HfO2, recoiling Hf atom, monoclinic baddeleyite structure, axes a < b < c, β = 99°, bonded to 7 O, 192-atom cell at 0 K, kicked along [-1 0.71 -0.52], 22° from pointing at a bonded neighbour, on a line that passes 0.8 Å from the O atom 4.9 Å ahead, one trajectory after a recoil of 32.6 eV by r2SCAN molecular dynamics → final N_vac(Hf) 0.00, final N_vac(O) 1, final N_int + N_off-site + N_antisite 1, number of atoms that replaced another atom of the same element 2, distance between the initial and final positions of the primary knock-on atom (PKA) 0.2 Å